First-principles data

| crystal | case | method | remark | result |
|---|---|---|---|---|
| gaseous ZnMe(hmds) | name: (bis(trimethylsilyl)amido)(methyl)zinc | ωB97M-V//ωB97X-D3(BJ) | the ion is at best metastable | Zn 4s component of the MO hosting the attached electron after geometry relaxation of the anion 43 %; C 2p component of the MO hosting the attached electron after geometry relaxation of the anion 11 %; C 2s component of the MO hosting the attached electron after geometry relaxation of the anion 5 %; N 2p component of the MO hosting the attached electron after geometry relaxation of the anion 5 %; proportion of the added electron's orbital lying outside the occupied shells of the free atoms at the optimized anion geometry 30 %; rms radius of the added electron's orbital at the anion equilibrium geometry 2.4 angstrom |
| gaseous ZnCl(OMe) | name: chloro(methoxo)zinc | ωB97M-V//ωB97X-D3(BJ) | - | Zn 4s component of the MO hosting the attached electron after geometry relaxation of the anion 57 %; Cl 3p component of the MO hosting the attached electron after geometry relaxation of the anion 11 %; O 2p component of the MO hosting the attached electron after geometry relaxation of the anion 6 %; proportion of the added electron's orbital lying outside the occupied shells of the free atoms at the optimized anion geometry 20 %; rms radius of the added electron's orbital at the anion equilibrium geometry 2.0 angstrom |